According to DFT (PBE), NiAs-type TiAs (P63/mmc) (+0.8% biaxial strain in the (0001) plane) has a D(E) averaged from about 0.2 eV below to about 0.2 eV above E_F of 0.829 states/eV per atom, a mean carrier speed at the Fermi energy of 2.850 10⁵ m/s, a strain energy of 1.048 meV atom⁻¹ and a mean in-plane stress σ_∥ (positive = tensile) of 1.089 GPa. According to WC, CrMoN2 (P-3m1) (+1.2% biaxial strain in the (0001) plane) (remark: doubtful) has a D(E) averaged from about 0.2 eV below to about 0.2 eV above E_F of 0.702 states/eV per atom and a mean carrier speed at the Fermi energy of 4.205 10⁵ m/s. At the DFT (PBEsol) level, ThAu2Al2 (#129) (biaxial ε_∥ = -0.75%, (110) plane) shows a D(E) averaged from about 0.2 eV below to about 0.2 eV above E_F of 0.406 states/eV per atom, a strain energy of 1.410 meV atom⁻¹ and a mean in-plane stress σ_∥ (positive = tensile) of -1.472 GPa. At the DFT (PBE) level, ordered Ge0.5Si1.5C3 (#8) (+2% biaxial (001) strain at constant perpendicular cell length) shows a D(E) averaged from about 0.2 eV below to about 0.2 eV above E_F of 0.162 states/eV per atom, a strain energy of 10.32 meV atom⁻¹ and a mean in-plane stress σ_∥ (positive = tensile) of 8.346 GPa. According to DFT (PBEsol), HfTa3NbC5 (I4mm) (+1.5% biaxial strain in the (100) plane) has a D(E) averaged from about 0.2 eV below to about 0.2 eV above E_F of 0.313 states/eV per atom, a strain energy of 10.20 meV atom⁻¹ and a mean in-plane stress σ_∥ (positive = tensile) of 9.527 GPa. According to r2SCAN meta-GGA, LaPt (#63) has a D(E) averaged from about 0.2 eV below to about 0.2 eV above E_F of 0.730 states/eV per atom, a mean carrier speed at the Fermi energy of 5.559 10⁵ m/s and a melting temperature T_m of 1625 K. At the DFT-LDA level, Ti2VMoN4 (Cm) (+3.6% biaxial strain in the (010) plane) shows a D(E) averaged from about 0.2 eV below to about 0.2 eV above E_F of 0.465 states/eV per atom. At the TPSS level, Ti4InAlN2 (P-6m2) shows a D(E) averaged from about 0.2 eV below to about 0.2 eV above E_F of 0.494 states/eV per atom. According to DFT-LDA, VGeSi (#22) (biaxial ε_∥ = +2.4%, (010) plane) has a D(E) averaged from about 0.2 eV below to about 0.2 eV above E_F of 0.678 states/eV per atom, a strain energy of 19.49 meV atom⁻¹ and a mean in-plane stress σ_∥ (positive = tensile) of 9.323 GPa. According to DFT (PBE), SrGa2Sn (#123) (pressurized to 0.5 GPa) (remark: doubtful) has a D(E) averaged from about 0.2 eV below to about 0.2 eV above E_F of 0.528 states/eV per atom and a mean carrier speed at the Fermi energy of 5.958 10⁵ m/s. At the r2SCAN meta-GGA level, HfC (#194) shows a D(E) averaged from about 0.2 eV below to about 0.2 eV above E_F of 0.084 states/eV per atom. At the DFT (PBEsol) level, MgCu2-type SrAl2 shows a D(E) averaged from about 0.2 eV below to about 0.2 eV above E_F of 0.512 states/eV per atom. At the DFT (PBEsol) level, Ga2NP (P3m1) (+2.4% uniaxial strain along [0001]) shows a D(E) averaged from about 0.2 eV below to about 0.2 eV above E_F of 0.098 states/eV per atom, a strain energy of 5.916 meV atom⁻¹ and a uniaxial stress σ (positive in tension) of 5.110 GPa. According to DFT (PBE), B2 TiRh (#221) has a D(E) averaged from about 0.2 eV below to about 0.2 eV above E_F of 1.437 states/eV per atom and a mean carrier speed at the Fermi energy of 3.383 10⁵ m/s. At the WC level, Ti2Ta2Co5Ni (P4/mmm) shows a D(E) averaged from about 0.2 eV below to about 0.2 eV above E_F of 1.083 states/eV per atom, a spin polarization P close to the Fermi level of 4.22 % and a highest spin magnetic moment among all atomic sites of 0.968 μ_B. At the DFT (PBE) level, SrScSn2Si2 (#38) (biaxial ε_∥ = -1.5%, (001) plane) shows a D(E) averaged from about 0.2 eV below to about 0.2 eV above E_F of 0.452 states/eV per atom.